PET-OMat-S (machine-learned potential) gives CdHg5S2Se2Te2 [C2] a bulk modulus of 41 GPa. PET-OMat-S (machine-learned potential) gives Mn<sub>5</sub>Fe<sub>5</sub>Ga<sub>2</sub> [C2/m, #12] a bulk modulus of 147 GPa. MACE-MPA-0 (machine-learned potential) predicts that PtNiCuRu [Imm2, #44] has a bulk modulus of 208 GPa. MACE-MPA-0 (machine-learned potential) gives TaNbN [P-3m1, #164] a bulk modulus of 280 GPa. MACE-MPA-0 (machine-learned potential) predicts that CaMgPt2Al2 [P-3m1] has a bulk modulus of 66 GPa. PET-OMat-S (machine-learned potential) gives CaMg<sub>5</sub>AlGa [C2/c, #15] a bulk modulus of 37 GPa. DFT-PBEsol gives CoPtNi<sub>2</sub> [P4/mmm, #123] a bulk modulus of 238 GPa. SevenNet-0 (machine-learned potential) predicts that CsKSSe [P3m1, #156] has a bulk modulus of 14 GPa. DFT-PBEsol gives Pd<sub>3</sub>AuSn<sub>2</sub>Sb<sub>6</sub> [R-3, #148] a bulk modulus of 93 GPa. MACE-MPA-0 (machine-learned potential) predicts that GaAlB<sub>2</sub>N<sub>4</sub> [P3m1, #156] has a bulk modulus of 246 GPa. DFT (r2SCAN) predicts that BaMnAlIn<sub>2</sub> [P4/mmm, #123] has a bulk modulus of 64 GPa. DFT (r2SCAN) gives HfNi<sub>4</sub> [I4/m, #87] a bulk modulus of 196 GPa. DFT-PBEsol predicts that Rb8SeSTe2 [P2/m] has a bulk modulus of 15 GPa. DFT (r2SCAN) predicts that Ru2BC3 [Fmm2] has a bulk modulus of 239 GPa. r²SCAN+D3(BJ) gives tetragonal Br2Ca2FH [No. 115] a bulk modulus of 30 GPa. SevenNet-l3i5 (machine-learned potential) predicts that Y3Pd2 [P4/mbm] has a bulk modulus of 71 GPa. PET-MAD-S 1.6 (machine-learned potential) gives In<sub>5</sub>GaAsPSb<sub>4</sub> [Cm, #8] a bulk modulus of 48 GPa. MACE-MPA-0 (machine-learned potential) predicts that NiCu2Al2 [Cm] has a bulk modulus of 132 GPa. PET-OMat-S (machine-learned potential) gives Fe2Ni7 [P-31m] a bulk modulus of 83 GPa. DFT-PBEsol predicts that Ag<sub>5</sub>Al<sub>7</sub> [Cmmm, #65] has a bulk modulus of 101 GPa. SevenNet-l3i5 (machine-learned potential) predicts that NbMo<sub>2</sub>C<sub>3</sub> [P-62c, #190] has a bulk modulus of 293 GPa. PET-OMat-S (machine-learned potential) predicts that CoNi<sub>3</sub>Cu<sub>2</sub> [P-3m1, #164] has a bulk modulus of 177 GPa. DFT (r2SCAN) gives GaSiGe<sub>2</sub>C<sub>3</sub>N [Pm, #6] a bulk modulus of 199 GPa. DFT (r2SCAN) gives Ta4VMo [I4/mmm] a bulk modulus of 209 GPa.